Simulation summary

Formula & Space group & Case & Method & Remark & Result & measured \\
\hline
low-cristobalite SiO$_{2}$ (101) facet terminated by single silanols at 4.9/nm² & - & N atom (in C4H13N2Si; bonded to 2 C and Si) of the adsorbed product of the step O-H* + SiH(NMe2)3 → O-SiH(NMe2)2* + HNMe2, coverage 0.61 per nm² & r2SCAN+rVV10 & the product may have lower forms & nitrogen–carbon bond length 1.45 Å; nitrogen–silicon bond length 1.69 Å; z − z(top heavy atom of the adsorbate-free surface) 2.2 Å & - \\
aqueous-phase scission of the vanadium–oxygen bond in VO(OH)$_{2}$-OVO(OH)$_{2}$ (a molecular model for V$_{2}$O$_{5}$) by HF & - & 3 further explicit waters, etchant at 1 mol/L, a path on which the metal first binds the new group & ωB97M-V/SMD//B3LYP-D4 & this method missed its lab check; includes the metal's uptake of water; the metal may hold too few waters; forms with a further bridge, which can be much lower, were left out & E$_{elec}$(RC) rel. to isolated reactants -33.2 kJ/mol; electronic energy change from the separated reactants to the first transition state (forming the V-F bond) -25.6 kJ/mol; electronic energy of the pre-cleavage intermediate bearing a new non-water ligand on the metal, referenced to the free reactants -69.0 kJ/mol; ΔE$_{elec}$ of the V–O bond-breaking transition state TS2 vs. separated reactants -24.1 kJ/mol; E$_{el}$(product complex) − E$_{el}$(separated reactants) -41.6 kJ/mol & - \\
h-BN & P6$_{3}$/mmc, #194 & O$_{\mathrm{N}}$ & r2SCAN+rVV10 with HSE06 band edges + a polaron self-interaction correction & the host's gap may be too narrow; this method missed its lab check & transition level ε(+1/0) measured from the VBM 4.24 eV; transition level ε(+1/0) measured down from the CBM 1.27 eV & BN (hexagonal, P63/mmc): defect level below the conduction band = 0.56 eV (for O, donor, O on N site, temperature-dependent resistivity) \\
Ca-doped, O-deficient tetragonal ZrO$_{2}$ (P42/nmc) with Ca on 6.25% of cation sites and compensating vacancies on 3.12% of O sites & - & clamped to the polar phase's (111) plane at +2% biaxial strain, in its own lowest orientation, one quasi-random Zr30Ca2O62 cell & r2SCAN meta-GGA & not checked against measurements; the tetragonal cell is distorted, and is tetragonal only on average & short lattice constant of the pseudocubic cell 5.153 Å; intermediate edge length of the pseudocubic cell 5.173 Å; largest pseudocubic lattice parameter 5.209 Å & - \\
gaseous GaF2(NH2)⁺ & - & doublet, cation of: amidodifluorogallium & ωB97X-D3(BJ) & - & distance between the central Ga atom and a coordinating F atom 1.698 Å; Ga–N distance 1.996 Å; F–Ga–F interatomic angle 144 deg; F-Ga-N bond angle 108 deg & - \\
orthorhombic ScSi & Cmcm, #63 & V_Sc-V_Si divacancy & GGA-PBEsol & the same calculation in r2SCAN missed its lab check on diffusion in compounds; a lower path may exist & migration energy along a 1.79 eV; sum of defect formation energy and migration barrier along a, stoichiometric crystal at 300 °C 5.51 eV; b-axis migration barrier 2.05 eV; activation energy for diffusion along b (formation + migration), stoichiometric crystal at 300 °C 5.77 eV & - \\
single gas-phase pair of neutral He and Al atoms & - & lowest electronic state found, spin-unrestricted & scalar-relativistic ωB97M-V & unlike r2SCAN's & N↑ − N↓ at 0.4 Å separation 1 & - \\
thermal ALD of Al3Ta on Al-terminated Al3Ta(110) from Ta(CH3O)5, then Al(N(CH3)2)3, then H2 & - & doses: 10 Pa for 2 s then 100 Pa for 10 s then 100 Pa for 10 s, with 5 s purges & a mean-field microkinetic model on optB88-vdW//rev-vdW-DF2 (worse than guessing on published processes) & this model missed its lab check; the model has no sink for the precursor's carbon, so any that stays limits growth; saturation is unsure, as dense layers rebuild the surface; self-limited growth, off the film's composition, with solid TaC favoured; not yet steady & net Al deposition per ALD cycle at 200 °C 0.074 atoms/nm²; net Ta deposition per ALD cycle at 200 °C 0.15 atoms/nm²; net Al deposition per ALD cycle at 300 °C -0.0076 atoms/nm²; net Ta deposition per ALD cycle at 300 °C 0.27 atoms/nm² & - \\
InGaZnO$_{4}$ with an amorphous structure & - & Ga atom (bonded to 5 O at 1.84 to 2.08 Å), defect-free, quenched sample 6 & LAK on r2SCAN geometries & such values missed their lab check; a learned potential made the glass & ⁷¹Ga quadrupole coupling C_Q (eQV_zz/h) 14.2 MHz & - \\
SiH$_{3}$CH$_{3}$ on Si/Ti-terminated Ti$_{5}$Si$_{3}$(0001) & - & - & detailed balance with unit sticking on optB88-vdW//rev-vdW-DF2 & the same calculation in rev-vdW-DF2 missed its lab check on binding energies; the program warned about an electronic state & common logarithm of the desorption rate coefficient k$_{des}$ in s⁻¹ at 200 °C -7.8; common logarithm of the desorption rate coefficient k$_{des}$ in s⁻¹ at 300 °C -3.5; common logarithm of the desorption rate coefficient k$_{des}$ in s⁻¹ at 400 °C -0.5 & - \\
orthorhombic TaPt$_{3}$ & Pmmn, #59 & r2SCAN structure, axes a < c < b & HSE06 + Boltzmann transport with a constant mean free path & not checked against measurements & transverse ordinary magnetoresistance Δρ/ρ$_{0}$ (three-axis mean, B × mean free path = 100 T·nm) 1.2 %; transverse ordinary magnetoresistance Δρ/ρ$_{0}$ (three-axis mean, B × mean free path = 1000 T·nm) 35 %; longitudinal orbital MR (three-axis average, field × mean free path = 100 T nm) 0.41 %; longitudinal orbital MR (three-axis average, field × mean free path = 1000 T nm) 9.9 % & - \\
β-Si$_{3}$N$_{4}$ & - & C$_{\mathrm{Si}}$–H$_{\mathrm{i}}$, charge +1, C1 symmetry, local vibrational mode: the 3rd highest of 5, shared by the defect's C and H & r2SCAN meta-GGA & - & angle between the c axis and the displacement of the defect H atom 89 deg & - \\
O at an interstitial site in amorphous In-Ga-Zn oxide (In:Ga:Zn = 1:1:4 at. ratio) & - & at a site where it rests at charge 0 as a peroxide ion, with O bonded to Ga at 1.87 Å, Zn at 2.01 Å, and O bonded to In at 2.10 Å, Ga at 2.16 Å, Fermi level at the conduction band minimum, against ½O2 & r2SCAN meta-GGA & a learned potential made the glass; not checked against measurements, and a related check on crystals missed; one site in one model; includes a lasting rearrangement of the glass; the holes would rather be in the valence band & energy required to form the defect in charge state 0 1.03 eV & - \\
bare W(110) surface & - & C atom (bonded to H, N and C, and to 2 W of the surface) of intact adsorbed pyridine, coverage 0.88 per nm² & r2SCAN+rVV10 & - & carbon–hydrogen bond length 1.12 Å; carbon–nitrogen bond length 1.41 Å; C-C bond distance 1.46 Å; distance from C to the nearest surface W atom 2.42 Å; C-W bond length to surface (max) 2.55 Å; z − z(top heavy atom of the adsorbate-free surface) 1.9 Å & - \\
gas-phase dissociative ionization e⁻ + SnEtCl2 → SnEtCl + Cl⁺ + 2 e⁻ & - & - & CCSD(T)//ωB97X-D3(BJ) & not checked against measurements & thermochemical threshold at 0 K 15.45 eV & - \\
single Ru atom on suspended single-layer 1H-MoS$_{2}$ with one V_S in the top face & - & - & r2SCAN+rVV10 & not checked against measurements; assumes that the spin changes freely & crossing barrier from the upper face to the lower face, with the landed adatom as initial state 4.20 eV; activation energy for passing through the sheet from below, starting from the landing site 2.25 eV & - \\
InMe3 adsorbed on hydroxylated monoclinic ZrO2(-111), with 4.5 bridging OH per nm² & - & coverage 0.75 per nm², intact & ωB97M-V//r2SCAN+rVV10 & not checked against measurements; a bond of the surface opens & adsorption energy (negative if bound) -1.42 eV & - \\
the aqueous conversion of [YF3(OH)(H2O)2]⁻ (distorted octahedral, singlet) to [YF3(OH)(H2O)]⁻ (trigonal bipyramidal, singlet) & - & balanced by liquid water & r2SCAN-D4/SMD//B3LYP-D4 with no outer waters & not checked against measurements & ΔG° at 25 °C 6.7 kJ/mol & - \\
ZnO & - & Ga$_{\mathrm{Zn}}$–V$_{\mathrm{Zn}}$, charge 0, spin 1/2, about C1 symmetry, nucleus: Zn with 4 O at 1.92 to 2.01 Å, 2.01 Å from the atom with the most spin & DD-PBE0 on HSE06 geometries & the isotropic part lacks core polarization & isotropic part of the zinc-67 hyperfine coupling -17.5 MHz; axial component (A∥ − A$_{iso}$)/2 of the ⁶⁷Zn hyperfine tensor 2.30 MHz & - \\
alpha-Al2O3 & R-3c & Rh on Al's site, charge 0, atom: Al with 6 O at 1.85 to 2.01 Å, 2.6 Å from the defect & PBEsol ΔSCF on r2SCAN geometries & such values missed their lab check, which had only other elements & Al 2p core-level binding energy shift from the defect-free crystal 0.16 eV & - \\
[CrF$_{4}$]2− in water & - & square planar, quintet & ωB97M-V/SMD//B3LYP-D4 with no outer waters & - & intrinsic atomic orbital (IAO) charge of the Cr atom 1.23 e; mean IAO partial charge on the F ligands -0.81 e; unpaired spin population on the Cr atom 3.87 & - \\
SiH$_{3}$SiHSiH$_{3}$ adsorbate on a Ni/Si-terminated NiSi(010) slab (bulk axes b < a < c) & - & - & rev-vdW-DF2 & the surface itself rearranges; a bond is so stretched that an adsorbate may be little more than its pieces; some starts fell apart, so it may be short-lived & total net Bader charge summed over the adsorbate atoms 0.17 e; work function change upon adsorption at one adsorbate per 1.16 nm² -0.17 eV; ω$_{max}$ of the adsorbate (harmonic) 2121 1/cm & - \\
gaseous (cyclopentadienyl)indium (InCp) & - & In atom (bonded to 5 C), isolated molecule & PBEsol ΔSCF on r2SCAN+rVV10 geometries & its lab check passed, but lacked some of these elements & In 3d5/2 CLS w.r.t. In bound to 3 C in gaseous Me3In 0.15 eV & - \\
Pb2ZrTiO6 & R3m & Mo on Pb's site, on the 3a site with 9 O neighbours at a mean 2.77 Å & r2SCAN with HSE06 band edges & a lower state may be missing & max. stable charge state q 4 e & - \\